First-principles data

compound; space group; case; method; remark; result
tetragonal Cr-Mn-Al compound CrMnAl; I4mm; -; GGA-PBEsol; without LO-TO splitting; highest zone-center phonon frequency 430 cm-1
monoclinic Fe-Ni compound Fe7Ni3(100) surface; C2/m; 6.3 Å film; r²SCAN; -; net magnetic moment 2.2 μB/atom
orthorhombic Pt-Cu-Ga compound Pt5Cu2Ga(100) surface; Pbam; 5.4 Å film; r²SCAN; -; work function 5.1 eV
KLi2LuSb2; P-3m1; Hf substituting for Lu, 1 in 4; GGA-PBEsol; doubtful: the moment doesn't fit the electron count, so bands are partly filled on this k-mesh; "calculated gap between filled and empty levels 0.000 eV; calculated widest gap near the Fermi level 0.203 eV"
orthorhombic AuLaSrSTe2; Cmcm; -; r2SCAN+SOC; doubtful; mean electron effective mass 0.44 m_e
tetragonal La4AsTe7; P-4m2; neutral H interstitial defect (H_i), 24-atom cell; r²SCAN; -; density of states within about 0.4 eV of the Fermi level 0.232 states/eV per atom
monoclinic manganese chromium tungsten boride (Mn2Cr3WB8); C2; -; r²SCAN; -; "density of states within about 0.4 eV of the Fermi level 0.472 states/eV per atom; spin polarisation near the Fermi level 18.17 %; largest spin moment on one atom 2.485 μB"
hexagonal hafnium scandium niobium boride (HfScNbB6); P-6m2; -; GGA-PBEsol; -; volume 9 Å³/atom
orthorhombic lanthanum rhodium germanide (LaRhGe2); Cmcm; neutral vacant La site (VLa), 32-atom cell; HSE; -; density of states within about 0.4 eV of the Fermi level 0.422 states/eV per atom
monoclinic copper titanium oxide (Cu2Ti3O8); C2/m; Zr dopant on a Ti site (ZrTi) (site 1 of 2), 1 in 6; HSE; not the ground state; "calculated widest gap near the Fermi level 3.101 eV; calculated gap between filled and empty levels 3.101 eV; net spin moment of the cell 4 μB; largest spin moment on one atom 0.768 μB"
orthorhombic Ta-Mo-W-Co compound Ta6Mo3W2Co; Immm; -; r²SCAN; -; "density 15.28 g/cm³; mean distance to the nearest neighbour 2.751 Å; lattice constant a 4.525 Å; lattice constant b 6.379 Å; lattice constant c 13.55 Å; mean distance from Mo to its 8 nearest neighbours 2.766 Å"
tetragonal cesium copper manganese chloride (Cs2CuMnCl6); I4/mmm; -; LDA+U; -; largest spin moment on one atom 4.339 μB